DFT results

Compound & System & Method & Remark & Result \\
\hline
an O vacancy holding one H in amorphous In-Ga-Sn oxide (In:Ga:Sn = 4:1:1) & mean over sites & HSE06 (relaxed in HSE06) & a learned potential made the glass; not checked against measurements; in r2SCAN it would probably ionise first at some sites & lowest single-hop barrier (charge +1, from H on metal to a hydroxyl) 1.04 eV; lowest single-hop barrier (charge +1, H moves among the metals) 1.85 eV \\
vacant O site in amorphous In–Y oxide (In:Y = 5:1) & mean over sites & r²SCAN & a learned potential made the glass; not checked against measurements & lowest single-hop barrier (charge +2, the vacancy moves) 0.64 eV \\